Calculated properties

| Formula | System | Functional | Result |
|---|---|---|---|
| gas-phase ligand exchange TaH3Cp2 + AlH3 → TaH4Cp + AlH2Cp | - | ωB97X-D3(BJ) | length of the reacting Ta–C bond in the first reactant 2.38 Å; Mayer bond index for the Ta-C bond that reacts in the first reactant 2.00; Hirshfeld partial charge on the Ta atom of the first reactant 0.25 e; separation between the Al and H atoms of the second reactant's reacting bond 1.59 Å; Mayer bond order of the second reactant's reacting aluminum–hydrogen bond 0.95; q(Al) (Hirshfeld, second reactant) 0.49 e |
| reactant complex of the gas-phase protolysis TaH3Cp2 + CH3SH → TaH3(CH3S)Cp + CpH | singlet | ωB97X-D3(BJ) | Ta–C distance (bond broken in the reaction) 2.38 Å; Mayer bond order of the reaction's scissile Ta–C bond 2.03; H–S distance (bond broken in the reaction) 1.35 Å; Mayer bond order of the reaction's scissile H–S bond 0.93; r_Ta–S (bond formed during the reaction) 4.33 Å; Mayer bond order of the Ta–S bond formed in the reaction 0.03 |
| gas-phase ligand exchange TaH3Cp2 + Al(CH3)3 → TaH3(CH3)Cp + Al(CH3)2Cp | - | ωB97X-D3(BJ) | interatomic distance R(Ta-C) of the newly created bond in the first product 2.14 Å; Mayer's bond order for the new tantalum-carbon bond in the first-listed product 1.11; Hirshfeld stockholder charge on the first product's tantalum atom 0.44 e; Al-C distance (new bond, second product) 2.26 Å; Mayer bond order of the new Al-C bond in the second product 1.88; Hirshfeld charge on Al in the second product 0.50 e |